Computed values

| Compound | Symmetry | Theory | Formation energy per atom [eV atom⁻¹] |
|---|---|---|---|
| Ta2Sb | P4/nmm, No. 129 | DFT-r2SCAN | -0.1 |
| KZn15S15Cl | Pm | r2SCANh | -1.0 |
| Sb10F29 | Cm, No. 8 | r2SCAN+rVV10 | -2.5 |
| La2Pd | Pnma | DFT-r2SCAN | -0.6 |
| Ti4V2Au5C5 | P6_3/mmc, No. 194 | DFT-r2SCAN | -0.6 |
| Na4W5S20 | P1 | r2SCAN+rVV10 | -0.7 |
| GaAl2N3 | P6_1, No. 169 | DFT-r2SCAN | -1.3 |
| Ta2SbO6F3 | I222, No. 23 | DFT-r2SCAN | -2.7 |